DFT results

In the lab, Au on Al2O3 (amorphous) shows a Schottky barrier for electrons of 4.1 eV (ALD film on (100) Si, not crystallized, internal photoemission). When Au(001) on Al2O3(01−12) (corundum structure) is calculated with r²SCAN+rVV10 with HSE06 band edges, the electron injection barrier is 4.54 eV.
When Ce(111) on a Ti₂N(101) substrate is calculated with r²SCAN+rVV10, the ideal work of separation (W_sep) is 3.03 J m⁻², the W_adh (upper limit 2 × metal surface energy) is 2.87 J m⁻², the contact angle θ is 0 degrees and the interface spacing is 1.99 Å.
When MgPSe3 on In2Se3-down is calculated with HSE06 with r²SCAN's spin-orbit shift, the computed band gap of the bottom layer is 1.50 eV and the computed band gap of the top layer is 3.04 eV.
When Pm-3m Mg3NF3(100) on Immm LiC(011) is calculated with r²SCAN+rVV10, the separation work is 0.757 J m⁻², the minimum atom–atom distance between film and substrate is 1.89 Å and the dipole-induced potential shift at the interface is -0.0147 eV.
When rhombohedral NiS(022̄1) deposited on tetragonal ZrO₂(001) is calculated with r²SCAN+rVV10 (remark: this method failed a lab check: work of separation), the separation work is 1.01 J m⁻².
When monoclinic TaON(100) with a monoclinic La₂Si₂O₇(011) overlayer is calculated with r²SCAN+rVV10 with HSE06 band edges, the valence-band offset (film minus the substrate) is 0.271 eV and the conduction-band offset (film minus the substrate) is 4.14 eV.
We ran r²SCAN+rVV10 on TaN(101̄0) [P6̄m2] deposited on cubic Rh(100) and found that its separation work is 3.57 J m⁻², its minimum atom–atom distance between film and substrate is 2.05 Å and its work function difference (film minus the substrate) is 0.244 eV.
We ran r²SCAN+rVV10 with HSE06 band edges on F-43m ScNiSb(110) on Fm-3m K2Se(110) and found that its valence-band offset (film minus the substrate) is 2.91 eV and its conduction-band offset (film minus the substrate) is 0.308 eV.
We ran r²SCAN+rVV10 with HSE06 band edges on monoclinic GdTaO₄(010) with a monoclinic GdNbO₄(010) overlayer (remark: 4f levels left out) and found that its valence-band offset (film minus the substrate) is -0.0368 eV and its conduction-band offset (film minus the substrate) is -0.452 eV.
When cubic SnNb₆Sb (Pm3̄) is calculated with DFT-r2SCAN, the total magnetic moment per atom is 0.0 μ_B/atom.
When hexagonal NbSe₂(0001) deposited on orthorhombic CrB(010) is calculated with r²SCAN+rVV10, the separation work is 2.42 J m⁻², the minimum atom–atom distance between film and substrate is 2.37 Å and the work function difference (film minus the substrate) is 1.47 eV.
When rhombohedral Ga₄HgSb₄Te (R3m) is calculated with DFT-HSE06, the minimum direct CB1–CB2 splitting near the CBM (HSE06, up to 5 eV) is 0.20 eV.
We ran DFT-r2SCAN on a W₃Sb/ZrO₂ stack (remark: a learned potential made the glass) and found that its Φ_m of the separated electrode is 4.38 eV and its unrelaxed work of separation is 0.589 J m⁻².
We ran DFT-r2SCAN on a-SiO₂/(Lu,Nd)O_x/a-HfO₂ (Lu:Nd = 50:50 in the interlayer) (remark: a learned potential made the glass) and found that its ΔV_th is -0.295 V, its added thickness is 2.56 Å and its per-cation energy referenced to the corresponding crystalline oxide is -0.169 eV.
When hexagonal Ti₂AlN(0001) deposited on cubic ZnSe(111)A is calculated with r²SCAN+rVV10 (remark: this method failed a lab check: work of separation), the separation work is 2.42 J m⁻².
We ran DFT-r2SCAN on W in Ag at 400 K and found that its grain boundary segregation free energy is -0.036 eV, its segregation energy at the most favourable site is -0.082 eV and its solute misfit volume is -0.340 Å^3.